At the r2SCAN level, monoclinic Au$_{6}$AlSn [C2/m] shows an avg. Bader vol. (Au) of 20.7 Å³, an avg. Bader vol. (Al) of 6.7 Å³ and an avg. Bader vol. (Sn) of 17.8 Å³. At the r2SCAN+U level, rhombohedral Hg$_{2}$NiPoO$_{6}$ [R$\bar{3}$] shows an avg. Bader vol. (Hg) of 17.4 Å³, an avg. Bader vol. (Ni) of 8.7 Å³, an avg. Bader vol. (Po) of 11.8 Å³ and an avg. Bader vol. (O) of 11.7 Å³. According to r2SCAN, monoclinic Cu$_{11}$Al$_{9}$ [C2/m] has an avg. Bader vol. (Cu) of 17.3 Å³ and an avg. Bader vol. (Al) of 8.9 Å³. According to r2SCAN, orthorhombic ScFeGe$_{3}$ [Pbcm] has an avg. Bader vol. (Sc) of 11.3 Å³, an avg. Bader vol. (Fe) of 12.2 Å³ and an avg. Bader vol. (Ge) of 20.2 Å³. According to r2SCAN, Rh2TaIn [Pmmm] has an avg. Bader vol. (Rh) of 17.9 Å³, an avg. Bader vol. (Ta) of 13.3 Å³ and an avg. Bader vol. (In) of 15.7 Å³. According to r2SCAN, hexagonal ZrO [P$\bar{6}$2m] has an avg. Bader vol. (Zr) of 15.2 Å³ and an avg. Bader vol. (O) of 10.5 Å³. According to r2SCAN, orthorhombic ordered Mg$_{0.5}$Zn$_{1.5}$Ir [Cmmm] has an avg. Bader vol. (Mg) of 5.5 Å³, an avg. Bader vol. (Ir) of 21.0 Å³ and an avg. Bader vol. (Zn) of 12.7 Å³. According to r2SCAN+rVV10, monoclinic Hg$_{3}$Se$_{2}$Br$_{2}$ [C2/m] has an avg. Bader vol. (Hg) of 24.3 Å³, an avg. Bader vol. (Se) of 30.0 Å³ and an avg. Bader vol. (Br) of 34.6 Å³. At the r2SCAN+rVV10 level, orthorhombic AuGa$_{4}$Te$_{7}$ [Pmn2$_{1}$] shows an avg. Bader vol. (Au) of 32.2 Å³, an avg. Bader vol. (Ga) of 17.9 Å³ and an avg. Bader vol. (Te) of 40.3 Å³. According to r2SCAN+rVV10, monoclinic C$_{6}$H$_{9}$KO$_{8}$ [P2$_{1}$] has an avg. Bader vol. (K) of 20.8 Å³, an avg. Bader vol. (H) of 3.6 Å³, an avg. Bader vol. (C) of 5.4 Å³ and an avg. Bader vol. (O) of 15.6 Å³. According to r2SCAN, hexagonal La$_{2}$Pd$_{3}$Zn$_{6}$ [P$\bar{6}$2m] has an avg. Bader vol. (La) of 21.9 Å³, an avg. Bader vol. (Pd) of 22.8 Å³ and an avg. Bader vol. (Zn) of 16.2 Å³. According to r2SCAN, monoclinic Sr$_{2}$Ti$_{6}$O$_{11}$N$_{2}$ [Cm] has an avg. Bader vol. (Sr) of 17.7 Å³, an avg. Bader vol. (Ti) of 7.1 Å³, an avg. Bader vol. (O) of 13.9 Å³ and an avg. Bader vol. (N) of 14.0 Å³. According to r2SCAN, monoclinic LaPtSn$_{3}$ [P2$_{1}$/m] has an avg. Bader vol. (La) of 23.5 Å³, an avg. Bader vol. (Pt) of 25.8 Å³ and an avg. Bader vol. (Sn) of 26.2 Å³. At the r2SCAN+U level, orthorhombic CaCuO$_{2}$ [Pnma] shows an avg. Bader vol. (Ca) of 11.0 Å³, an avg. Bader vol. (Cu) of 10.1 Å³ and an avg. Bader vol. (O) of 12.4 Å³. At the r2SCAN level, Ba4Nb4O11 [Cmmm] shows an avg. Bader vol. (Ba) of 21.9 Å³, an avg. Bader vol. (Nb) of 12.4 Å³ and an avg. Bader vol. (O) of 12.6 Å³. At the r2SCAN level, monoclinic Ni$_{4}$Pd$_{5}$Pt$_{2}$ [C2/m] shows an avg. Bader vol. (Ni) of 10.7 Å³, an avg. Bader vol. (Pd) of 14.8 Å³ and an avg. Bader vol. (Pt) of 16.8 Å³.